Crystal & System & Functional & Remark & Result \\
\hline
TiN(111) with θ(O) = 1 at the next N sites and θ(H) = 1/3 on top of the O & reaction C5H13O3Si* + H* → C5H14O3Si at a full inhibitor layer of trimethoxy(propyl)silane (bound by Si(nPr)(OMe)3 + H* → SiC5H13O2* + CH4O; 1.8 per nm²), A = 1.62 nm² per cell & r²SCAN+rVV10 & - & H–O separation at the saddle point for the bond that forms 1.16 Å; O–H separation at the saddle point for the bond that breaks 1.32 Å; lower bound on the saddle-point imaginary frequency 859 cm⁻¹ \\
amorphous SiO2 with 4.1 OH per nm² & reaction CH3O3S* + H2 → MeSO3H + H* at a full inhibitor layer of methanesulfonic acid (bound by MeSO3H + OH* → CH3SO3* + H2O; 3.4 per nm²), 1.45 nm² cell & r²SCAN+rVV10 & one patch of a glass that a learned potential made; the slab has a lower form & H–O separation at the saddle point for the bond that forms 1.24 Å; H–Si separation at the saddle point for the bond that forms 1.65 Å; transition-state distance of the cleaved H-H bond 0.96 Å; O–Si separation at the saddle point for the bond that breaks 1.81 Å; lower bound on the saddle-point imaginary frequency 593 cm⁻¹; ZPE correction to the transition-state energy, relative to the separated reactants 0.15 eV \\
Cu2O(100) with 5.6 bridging OH per nm² (a model of copper's native oxide) & reaction OH* + BuPO3H2 → O2P(OH)Bu* + H2O (BuPO3H2 = butylphosphonic acid), 1.43 nm² cell & r²SCAN+rVV10 & - & H–O separation at the saddle point for the bond that forms 1.25 Å; Cu–O separation at the saddle point for the bond that forms 1.89 Å; O–H separation at the saddle point for the bond that breaks 1.17 Å; shorter of the two scissile copper–oxygen bond distances at the transition state 1.85 Å; copper–oxygen distance in the transition state for the longer of the two such bonds broken in the reaction 2.51 Å; lower bound on the saddle-point imaginary frequency 210 cm⁻¹ \\
hydroxylated monoclinic HfO2(-111) with 2.3 terminal and 2.3 bridging OH/nm² & reaction O-Hf(MeCp)2(OMe)* + H2O → O-Hf(MeCp)2(OH)* + MeOH (co-reactant's ligand exchange; following O-H* + Hf(MeCp)2Me(OMe) → O-Hf(MeCp)2(OMe)* + CH4; the grafted Hf is bonded to one O of the surface), A = 1.31 nm² per surface cell & r²SCAN+rVV10 & - & R(H-O) in the transition-state geometry, new bond 1.05 Å; R(Hf-O) in the transition-state geometry, new bond 2.63 Å; transition-state interatomic distance of the O–H bond broken in the reaction 1.37 Å; TS bond length of the shorter of the two Hf–O bonds that are cleaved 2.27 Å; transition-state interatomic distance of the Hf–O bond broken in the reaction, larger of two values 4.29 Å; minimum possible magnitude of the imaginary frequency at the saddle point 54 cm⁻¹ \\
amorphous TiO2 surface with an OH density of 4.1 nm⁻² & reaction C5H13O3Si* + H2 → C5H14O3Si + H* at a full inhibitor layer of trimethoxy(propyl)silane (bound by Si(nPr)(OMe)3 + H* → SiC5H13O2* + CH4O; 2.0 per nm²), A = 1.46 nm² per cell & r²SCAN+rVV10 & one patch of a glass that a learned potential made & H–O separation at the saddle point for the bond that forms 1.02 Å; H–Ti separation at the saddle point for the bond that forms 1.77 Å; transition-state distance of the cleaved H-H bond 1.30 Å; shorter of the two scissile oxygen–titanium bond distances at the transition state 2.26 Å; oxygen–titanium distance in the transition state for the longer of the two such bonds broken in the reaction 2.68 Å; lower bound on the saddle-point imaginary frequency 38 cm⁻¹ \\
amorphous Si2N2O with 1.7 NH2, 3.4 OH and 3.4 NH per nm² & reaction OH* + aniline → NHPh* + H2O, 1.18 nm² cell & r²SCAN+rVV10 & one patch of a glass that a learned potential made; the slab has a lower form & H–O separation at the saddle point for the bond that forms 1.07 Å; Si–N separation at the saddle point for the bond that forms 1.94 Å; N–H separation at the saddle point for the bond that breaks 1.52 Å; Si–O separation at the saddle point for the bond that breaks 1.88 Å; lower bound on the saddle-point imaginary frequency 537 cm⁻¹ \\
amorphous Si3N4 with 4.3 NH2 and 4.3 NH per nm² & reaction C5HF6O2* + H* → Hhfac at a full inhibitor layer of hexafluoroacetylacetone (enol) (bound by Hhfac + NH2* → C5HO2F6* + NH3; 1.7 per nm²), 1.16 nm² cell & r²SCAN+rVV10 & one patch of a glass that a learned potential made; the slab has a lower form & H–O separation at the saddle point for the bond that forms 0.99 Å; N–Si separation at the saddle point for the bond that forms 1.88 Å; N–H separation at the saddle point for the bond that breaks 2.04 Å; O–Si separation at the saddle point for the bond that breaks 3.31 Å; lower bound on the saddle-point imaginary frequency 131 cm⁻¹; ZPE contribution to the barrier height -0.06 eV \\
amorphous Al2O3 surface with an OH density of 7.2 nm⁻² & reaction O-H* + AlMe2(OiPr) → O-AlMe2* + iPrOH (AlMe2(OiPr) = isopropoxodimethylaluminium), A = 1.11 nm² per cell & r²SCAN+rVV10 & an unconfirmed saddle; one patch of a glass that a learned potential made; the slab has a lower form & H–O separation at the saddle point for the bond that forms 1.18 Å; Al–O separation at the saddle point for the bond that forms 1.83 Å; O–H separation at the saddle point for the bond that breaks 1.25 Å; Al–O separation at the saddle point for the bond that breaks 1.82 Å; lower bound on the saddle-point imaginary frequency 278 cm⁻¹ \\
adsorbate-free Ir(111) & reaction OMe* + H* → MeOH (ligand's removal by adsorbed hydrogen; following MeOH → OMe* + H*), A = 1.02 nm² per surface cell & r²SCAN+rVV10 & - & R(H-O) in the transition-state geometry, new bond 1.46 Å; TS bond length r(H–Ir), shortest of 3 bonds broken in the reaction 1.73 Å; TS bond length r(H–Ir), longest of 3 bonds broken in the reaction 3.54 Å; transition-state interatomic distance of the O–Ir bond broken in the reaction 2.06 Å; minimum possible magnitude of the imaginary frequency at the saddle point 951 cm⁻¹ \\